Computed values

Al2MgO4 spinel, substitutional cerium impurity at the aluminum site (CeAl)
functional: DD-RSH-CAM
remark: not checked against measurements
ZPL (h⁺ capture at q = 0): 5.20 eV
lattice relaxation energy for hole capture by the 0 charge state: 1.41 eV
average phonon energy for hole capture in charge state 0: 81 meV
Huang–Rhys factor (lower bound) for hole capture in the 0 charge state: 17.4
classical activation barrier to radiationless hole capture at a centre of charge 0: 2.56 eV
luminescence peak if a centre of charge 0 captures a hole radiatively: 3.79 eV

polar orthorhombic (Pca21) HfO2 with La on 9.38% of the cation sites and V on 9.38% of the cation sites, stress-free, one quasi-random Hf26La3V3O64 cell, lowest unconstrained path found for polarization reversal in 32 formula units
functional: HSE06 on r²SCAN+rVV10 geometries
remark: not checked against measurements; the polar phase is strongly distorted; the path passes a structure below both polar states
energy barrier to polarisation reversal, ΔE_b: 23.5 meV per formula unit

periclase (MgO), substitutional hafnium impurity at the magnesium site (HfMg), 1 × 10²⁰ cm⁻³ defects in the +1 charge state, 1 unpaired electron each, excluding scattering by free carriers
functional: HSE06 (partly with r²SCAN force constants) + T-matrix and Boltzmann transport
remark: the same calculation in r2SCAN missed its lab check on dopants that give free carriers; leaves out scattering by the defect's spin or reorientation
lattice thermal conductivity at 300 K with defect scattering from the mass difference only: 42.5 W/(m·K)

uncovered (0001) face of titanium, C atom (in C2H3O; bonded to O and C, and to 3 Ti of the surface) of reacted acetic acid (split into C2H3O (on Ti) and OH (on Ti)), 0.84 nm⁻² coverage
functional: PBEsol ΔSCF on r²SCAN+rVV10 geometries
remark: not checked against measurements; other products may be lower
work-function-corrected C 1s BE shift (adsorbate-free surface Φ added) relative to C bonded to 2 O and C in gas-phase AcOH: -6.03 eV